At the rev-vdW-DF2 level, the reaction Al(C2H5)2(EtCp)* → Al(C2H5)2* + (EtCp)* on Al-terminated NiAl(100) shows a TS Al···C distance (bond cleavage) of 2.47 Å, an absolute value of the transition-state imaginary frequency, frozen slab of 310 cm^-1, a total net Bader charge of the adsorbed species in the TS geometry of -2.88 e and a ZPVE correction to the forward barrier height of -0.02 eV.

According to TASK on r2SCAN geometries, hexagonal SiC (4H, P6₃mc) with 3.0×10²¹ Ti atoms/cm³ occupying 6.25% of the Si positions (periodic array of neutral dopants, site beside 4 C (quasi-cubic), at the undoped r2SCAN lattice, site symmetry 3m, no spin-orbit coupling) (remark: not checked against measurements; another form is close in energy, and other methods may prefer it; other states lie between the host-like edges) has a calculated E_LUMO − E_HOMO of the doped cell over the sampled k-points of 2.964 eV.

At the PBEsol on HSE06 geometries level, a Si dangling bond (backed by two Si and one O) (charge +1; 1.0 Å into the Si from the Si/SiO2 interface at the channel's lower face; nearest its centre are Si at 0.0 Å, O at 1.6 Å and Si at 2.3 Å) in a stack of ZrO₂/SiO₂ on a (001)-oriented silicon substrate (remark: atoms' shifts narrowly missed their lab check; one small model of the interface) shows a change in Si 2p binding energy on introducing the defect (initial-state model, single atom, lower in value of 2 kinds of site 4.2 Å from the defect centre) of 0.25 eV, an initial-state ΔBE(Si 2p) due to the defect (single atom, higher ΔBE of 2 site types 4.2 Å from defect center) of 0.34 eV and a defect-induced O 1s core-level binding-energy shift without final-state effects, for an individual atom 4.5 Å from the defect centre of 0.24 eV.

At the HSE06 on r2SCAN geometries level, a Ga atom (neighbours O at 1.88, 1.89, 1.93 and 1.98 Å; H at 1.68 Å; nearest metal Ga at 2.78 Å; 1.68 Å from the defect) at interstitial H (charge -1; as H on metal; nearest metals Ga at 1.7 Å, Ga at 1.8 Å, Ga at 2.8 Å, Ga at 3.0 Å and Ga at 3.6 Å) in Ga-Zn-O in the amorphous phase (Ga:Zn at. ratio 5:1) (remark: such values missed their lab check; a learned potential made the glass; usually not the lowest form at this charge; includes a lasting rearrangement of the glass) shows a NQCC C_Q for Ga-71 of 24.4 MHz and a quadrupole asymmetry parameter η of 0.09.

At the LAK with a full core hole on r2SCAN geometries level, an O atom (neighbours Ga at 1.87 Å (which has 5 O), Ga at 1.88 Å (3 O), In at 2.08 Å (5 O); 2.57 Å from the defect) at an O vacancy (charge 0; the missing O was bonded to 1 In and 2 Ga; nearest metals Ga at 1.6 Å, Ga at 1.6 Å, In at 2.9 Å, Ga at 3.1 Å and Zn at 3.1 Å) in amorphous oxide with a metal composition of In:Ga:Zn = 1:2:1 (remark: such values missed their lab check; a learned potential made the glass) shows an E_onset(with defect) − E_onset(without defect) for the same atom's O K-edge absorption of -0.41 eV and an E_centroid(with defect) − E_centroid(without defect) for the same atom's O K-edge absorption of -0.05 eV.

According to rev-vdW-DF2, the reaction H2* → 2 H* on Si-terminated MnP-type RhSi(011) (axes b < a < c) precovered with 12.6 Si per nm² (1.58 nm² cell) (remark: this method missed its lab check on clean surfaces' barriers; the search may have missed a lower arrangement of the layer) has an activation energy from the adsorbed reactant of 0.63 eV, a reverse reaction barrier with respect to separately adsorbed products of 1.26 eV, an apparent activation barrier, referenced to the gas-phase reactant of 0.56 eV and a change in transition-state energy from the clean surface, with both energies relative to the gas of 0.40 eV.

According to r2SCAN+rVV10, polar orthorhombic (Pca21) Hf₀.₅Zr₀.₅O₂ with Ga on 12.5% of the cation sites and compensating vacancies on 3.12% of the O sites (clamped to the polar phase's (111) plane at -2% biaxial strain, in its own lowest orientation, one quasi-random Hf14Zr14Ga4O62 cell) (remark: the best-oriented polar phase is strongly distorted) has an average Bader charge per Ga atom of 2.01 e, an average Bader charge per Hf atom of 2.72 e, an average Bader charge per Zr atom of 2.68 e and an average Bader charge per O atom of -1.35 e.

At the r²SCAN level, Cl on Se's site next to Mo on W's site in 2H-WSe2 in P63/mmc (2H polytype, at the measured lattice, charge +1, Cs symmetry) shows a ⟨d(Cl–W)⟩ over 2 W neighbors of the defect Cl of 2.463 Å and a total spin magnetic moment of 0 μB.

At the G0W0 from r2SCAN + r2SCAN relaxation energies level, an Au dopant on an Al site in YAl₃N₄ in Cm, monoclinic (an ordered alloy, on the 2a site with 4 N neighbours at a mean 1.96 Å) (remark: spin-orbit coupling matters here, and is left out; less sure for a partly filled d or f shell; a charge may not be stable; an unsure finite-size correction; the carriers may be the host's own; the host's gap may be too narrow; not converged with the cell's size; not checked against measurements) shows a (+4/+3) charge transition level above the VBM of 0.23 eV.

According to HSE06 on r2SCAN geometries, an O atom (bonded to 1 In and 3 Zn; 3.32 Å from the defect) at an O vacancy with one H 3.4 Å away (charge -1; as H on metal; the missing O was bonded to 3 In and 1 Zn; the metals nearest to the vacant site are In at 1.7 Å, Zn at 2.0 Å, Zn at 2.2 Å, Zn at 2.7 Å and Zn at 3.0 Å) in In-Zn-O in the amorphous phase (In:Zn at. ratio 1:3) (remark: such values missed their lab check; a learned potential made the glass; it may ionize in a larger cell; metals trap two of the electrons, and in HSE06 such forms are almost never as stable as charge +1) has a ¹⁷O quadrupolar coupling constant C_Q of 3.33 MHz.

At the PBEsol level, the band of the antisymmetric deformation of CH3 bonded to three Mo (2 modes per cell) at the reacting site after the step AlMe3 → AlMe2* + Me* on bare Mo(110) surface (1.1 nm² cell) (remark: not checked against measurements; the product may have lower forms) shows an IR intensity per cell with the field normal to the surface of 6.8 km/mol.

At the PBEsol level, Ru₅₀Ti₅₀ in amorphous form (melt-quenched) (remark: a learned potential made the glass) shows a Ru–Ru distance of closest approach of 2.43 Å, a min. Ru-to-Ti NN distance of 2.28 Å and a Ti–Ti distance of closest approach of 2.63 Å.

According to r2SCAN-D4//ωB97X-D3(BJ), gaseous MnCp(CO)(NCMe) (name: (acetonitrile)(carbonyl)(cyclopentadienyl)manganese) (remark: not checked against measurements; a ground state's spin is unsure; this method's vertical and adiabatic electronic energies are in an impossible order, so at least one is poor) has a vertical ionization energy of 6.05 eV and an adiabatic IP of 6.08 eV.

At the r2SCAN on r2SCAN+rVV10 geometries level, a C atom (in C4H9O; bonded to O and 3 C) of reacted tBuOH (split into C4H9O (on Si) and H (on Ge)) on H-terminated Si₀.₅Ge₀.₅(100)-(2×1) (one H per dimer atom) (coverage 0.82 per nm²) (remark: one random arrangement of the alloy; other products may be lower) shows a net Bader charge of the carbon atom in the ground state of 0.51 e, a final-state Bader charge of C, including the core-hole charge of -0.56 e and a ΔN_Bader of the adsorbate (core-hole state minus ground state, overestimates charge transfer) of 0.15.

At the ωB97X-D3(BJ) (ωB97X-V for some structures) level, the gas-phase ligand exchange Ru(acac)2(CO)2 + Al(CH3)3 → Ru(acac)(CH3)(CO)2 + Al(acac)(CH3)2 (acac: acetylacetonate) shows a singlet TS entropy relative to isolated reactants (T = 298 K, p = 1 bar) of -197.1 J/(mol K) and a ZPE correction to the singlet barrier height measured from the isolated reactants of 0.9 kJ mol⁻¹.

According to r2SCAN+rVV10 on rev-vdW-DF2 geometries, an ordered monolayer of the phosphonic acid C11H23O3P (R-PO(OH)2 → RPO3H* + ½ H2, R = undec-10-enyl) on bare RuAl(110) surface (3.19 molecules per nm², 2 per cell) (remark: not checked against measurements; r2SCAN+rVV10's magnetism here may be an artefact) has a ΔE_rxn per molecule (vs uncoated surface + gas, negative if favourable) of -2.89 eV and a work function of the bare surface of 4.82 eV.

According to r2SCAN-D4/SMD//B3LYP-D4, the cleavage of the Si–O bond by aqueous F⁻ in the SiF₃-OSi(OH)₃ cluster model of SiO₂ (4 further explicit waters, etchant at 1 mol/L, associative path) (remark: this method missed its lab check; in ωB97M-V/SMD it lies below a neighboring minimum, so is no barrier from that side) has a ΔG(separated reactants → TS3) at 25 °C with 2 H transfers in TS3 of -21.7 kJ mol⁻¹ and a ΔG‡ of TS4 (H transfer) measured from the separated reactants at 25 °C of -24.2 kJ mol⁻¹.

At the r²SCAN level, an O atom (bonded to 3 In; 2.58 Å from the defect) at interstitial H (charge +1; as a hydroxyl; nearest metals Zn at 2.4 Å, Ga at 2.5 Å, In at 2.7 Å, In at 2.7 Å and In at 3.0 Å) in amorphous oxide with a metal composition of In:Ga:Zn = 5:1:6 (remark: such values missed their lab check; a learned potential made the glass; includes a lasting rearrangement of the glass) shows a ¹⁷O quadrupolar coupling constant C_Q of 4.32 MHz and a quadrupole asymmetry parameter η of 0.78.

At the r²SCAN level, an O atom (bonded to 3 In; 2.77 Å from the defect) at interstitial H (charge +1; as a hydroxyl; nearest metals In at 2.3 Å, In at 2.6 Å, In at 2.7 Å, In at 2.9 Å and In at 3.3 Å) in amorphous In-Ga-Zn oxide (In:Ga:Zn = 3:1:1) (remark: such values missed their lab check; a learned potential made the glass; includes a lasting rearrangement of the glass) shows a ¹⁷O quadrupolar coupling constant C_Q of 5.55 MHz and a quadrupole asymmetry parameter η of 0.45.

According to r²SCAN, an O atom (bonded to 3 Ga; 2.82 Å from the defect) at an O vacancy holding one H (charge +1; as H on metal; the missing O was bonded to 2 Ga and 1 Zn; nearest metals Ga at 1.7 Å, Zn at 2.0 Å, Ga at 2.5 Å, Zn at 2.9 Å and Ga at 3.1 Å) in amorphous Ga-Zn oxide (Ga:Zn = 2:1) (remark: such values missed their lab check; a learned potential made the glass; includes a lasting rearrangement of the glass) has a ¹⁷O quadrupolar coupling constant C_Q of 5.24 MHz and a quadrupole asymmetry parameter η of 0.24.

At the ωB97X-D3(BJ) level, the transition state of the gas-phase protolysis SiCl(CH3)3 + CH3C(O)OH → Si(CH3)3(OC(CH3)(O)) + HCl (singlet path) shows an incipient H–Cl bond distance of 1.87 Å and a H–Cl Mayer bond order (forming bond) of 0.26.

At the r²SCAN level, an O atom (bonded to 3 In; 3.91 Å from the defect) at an O vacancy with one H 2.9 Å away (charge -1; as H on metal; the missing O was bonded to 2 In and 2 Ga; the metals nearest to the vacant site are Zn at 0.9 Å, In at 2.2 Å, In at 2.4 Å, Ga at 2.6 Å and Zn at 3.4 Å) in amorphous In-Ga-Zn oxide (In:Ga:Zn = 2:3:1) (remark: such values missed their lab check; a learned potential made the glass; metals trap two of the electrons, and in HSE06 such forms are almost never as stable as charge +1) shows a ¹⁷O quadrupolar coupling constant C_Q of 4.56 MHz and a quadrupole asymmetry parameter η of 0.54.

According to RPBE on r2SCAN geometries, an Os dopant on a Ta site in tantalum disilicide in P6₂22, hexagonal (remark: not checked against measurements) has an Os impurity formation energy, referenced to bulk Os and bulk Ta of 1.23 eV.

At the r²SCAN level, C on O's site next to Ge on Si's site in alpha-quartz SiO2 in P3221 (in its lowest form at each charge) (remark: the supercell may bias an open shell's anisotropy; not checked against measurements) shows a slope of the defect formation energy versus biaxial strain in the (001) plane (tensile positive) for charge state 0 of -56 meV/%, a rate of change of the formation energy with uniaxial-stress tensile strain along [100], q = 0, lowest value over orientations of -58 meV/% and a dE_f/dε for uniaxial stress ∥ [100] (ε > 0 in tension, q = 0, max. over orientations) of -4 meV/%.